transition-state theory on RPBE with PBEsol's prefactor predicts that an isolated Rh adatom on Rh(111) with in-surface Pt at a concentration of 1/4 ML (remark: not checked against measurements; functionals disagree on its spin; the added element's arrangement is assumed) has a rate per path of hopping in the easiest direction (25 °C) of 1.6e+09 s⁻¹, a rate per path of hopping in the easiest direction (100 °C) of 6.8e+09 s⁻¹, a rate per path of hopping in the easiest direction (250 °C) of 3.4e+10 s⁻¹ and a rate per path of hopping in the easiest direction (400 °C) of 8.5e+10 s⁻¹.
transition-state theory on r²SCAN+rVV10 with PBEsol's prefactor gives a single Co adatom on a 1-ML pseudomorphic Co film on Cu(111) (remark: not checked against measurements; the added element's arrangement is assumed; only a scale, as the barrier is under 3 kT) a rate per path of hopping in the easiest direction (100 °C) of 2.4e+11 s⁻¹, a rate per path of hopping in the easiest direction (250 °C) of 4.9e+11 s⁻¹ and a rate per path of hopping in the easiest direction (400 °C) of 7.3e+11 s⁻¹.
transition-state theory on RPBE with r²SCAN+rVV10's prefactor gives an isolated Cl adatom on Ru(0001) (remark: the same calculation in r2SCAN+rVV10 missed its lab check on barriers; only a scale, as the barrier is under 3 kT) a rate per path of hopping in the easiest direction (400 °C) of 2.1e+11 s⁻¹.
transition-state theory on PBEsol with r²SCAN+rVV10's prefactor gives an isolated Cu adatom on a pseudomorphic Ag monolayer on Mo(110) (remark: not checked against measurements; the clean slab's structure differs between functionals; the added element's arrangement is assumed) a rate per path of hopping in the easiest direction (25 °C) of 1.4e+07 s⁻¹, a rate per path of hopping in the easiest direction (100 °C) of 1.6e+08 s⁻¹, a rate per path of hopping in the easiest direction (250 °C) of 2.5e+09 s⁻¹ and a rate per path of hopping in the easiest direction (400 °C) of 1.1e+10 s⁻¹.
transition-state theory on r²SCAN+rVV10 predicts that Al on graphene (one adsorbed atom) (remark: this method missed its lab check on barriers) has a rate per path of hopping in the easiest direction (25 °C) of 4.2e+10 s⁻¹ and a rate per path of hopping in the easiest direction (100 °C) of 9.3e+10 s⁻¹.
transition-state theory on PBEsol with r²SCAN+rVV10's prefactor gives the Mo monomer on W(110) with a quarter of the first-layer atoms replaced by Sn (remark: not checked against measurements; the added element's arrangement is assumed) a rate per path of hopping in the easiest direction (25 °C) of 2.6e-20 s⁻¹, a rate per path of hopping in the easiest direction (100 °C) of 7.7e-14 s⁻¹, a rate per path of hopping in the easiest direction (250 °C) of 1.8e-06 s⁻¹ and a rate per path of hopping in the easiest direction (400 °C) of 0.022 s⁻¹.
transition-state theory on RPBE with r²SCAN+rVV10's prefactor gives an isolated Ru adatom on a pseudomorphic Mo monolayer on Ta(110) (remark: not checked against measurements; the added element's arrangement is assumed) a rate per path of hopping in the easiest direction (25 °C) of 8.9 s⁻¹, a rate per path of hopping in the easiest direction (100 °C) of 1800 s⁻¹, a rate per path of hopping in the easiest direction (250 °C) of 760000 s⁻¹ and a rate per path of hopping in the easiest direction (400 °C) of 2.2e+07 s⁻¹.
transition-state theory on RPBE predicts that a single Ru adatom on N-covered Co(0001) (θ_N = 0.25 ML) (remark: not checked against measurements; the added element's arrangement is assumed; the prefactor is assumed, and may be tenfold off) has a rate per path of hopping in the easiest direction (25 °C) of 100 s⁻¹, a rate per path of hopping in the easiest direction (100 °C) of 19000 s⁻¹, a rate per path of hopping in the easiest direction (250 °C) of 7.8e+06 s⁻¹ and a rate per path of hopping in the easiest direction (400 °C) of 2.3e+08 s⁻¹.
transition-state theory on r²SCAN+rVV10 with rev-vdW-DF2's prefactor predicts that a single Co adatom on bare TiN(111), ending in Ti (remark: this method missed its lab check on barriers; functionals disagree on its spin; the slab's magnetism may be an artefact) has a rate per path of hopping in the easiest direction (25 °C) of 2e+10 s⁻¹ and a rate per path of hopping in the easiest direction (100 °C) of 5.2e+10 s⁻¹.
transition-state theory on r²SCAN+rVV10 predicts that a single Ni adatom on Ir(111) (remark: this method missed its lab check on barriers; functionals disagree on its spin) has a rate per path of hopping in the easiest direction (25 °C) of 1.3e+08 s⁻¹, a rate per path of hopping in the easiest direction (100 °C) of 9.7e+08 s⁻¹, a rate per path of hopping in the easiest direction (250 °C) of 9.7e+09 s⁻¹ and a rate per path of hopping in the easiest direction (400 °C) of 3.5e+10 s⁻¹.
transition-state theory on RPBE with PBEsol's prefactor gives an isolated Ag adatom on Ti(0001) (remark: the same calculation in r2SCAN+rVV10 missed its lab check on barriers; only a scale, as the barrier is under 3 kT) a rate per path of hopping in the easiest direction (25 °C) of 4.6e+11 s⁻¹, a rate per path of hopping in the easiest direction (100 °C) of 5.9e+11 s⁻¹, a rate per path of hopping in the easiest direction (250 °C) of 7.9e+11 s⁻¹ and a rate per path of hopping in the easiest direction (400 °C) of 9.3e+11 s⁻¹.